Task: estimate the PBE+D3(BJ) result for a sheet of alpha-ZrNI (Pmmn) (2 layers).
Answer: cleavage energy 0.3 J/m²

Task: estimate the PET-OMAD-S+D3(BJ) (machine-learned potential) result for a 2D form of Sb2Se3 (antimony(III) selenide) (Pnma, No. 62) (3 layers thick).
Answer: cleavage energy 0.9 J/m²

Q: What does rev-vdW-DF2 give for a sheet of 1T-HfS2 (P-3m1) (3 layers)?
A: The cleavage energy is 0.4 J/m².

Task: estimate the LDA result for a 2D form of alpha-germanium(II) selenide (2 layers thick).
Answer: cleavage energy 0.5 J/m²

Task: estimate the PBE+D3(BJ) result for a sheet of BiSbSe3 (R3m) (1 layer).
Answer: cleavage energy 0.4 J/m²

Task: estimate the PBE+D3(BJ) result for a 2D form of δ-gallium monoselenide (2 layers thick).
Answer: cleavage energy 0.3 J/m²

Q: What does PBE+D3(BJ) give for a sheet of ZrSSe (P3m1) (5 layers)?
A: The cleavage energy is 0.5 J/m².

Q: What does PET-MAD-S 1.6+D3(BJ) (machine-learned potential) give for a sheet of MoSTe (P-3m1) (2 layers)?
A: The cleavage energy is 0.5 J/m².